Calculated properties

compound	space group	theory	result
ZnCdSe2	Cm	r2SCAN+rVV10	m*_DOS (electrons) 0.11 m0; NC (300 K) 9.3e+17 cm^-3; energy difference between the first and second conduction bands 1.41 eV; hole eff. mass 0.64 m0; valence-band density-of-states effective mass 0.96 m0; NV (300 K) 2.4e+19 cm^-3
IrRuBaO6	P312	r²SCAN	m*_DOS (electrons) 3.6 m0; NC (300 K) 1.7e+20 cm^-3; energy separation to the next conduction band of the same spin 0.00 eV; hole eff. mass 24 m0; valence-band density-of-states effective mass 23 m0; NV (300 K) 2.8e+21 cm^-3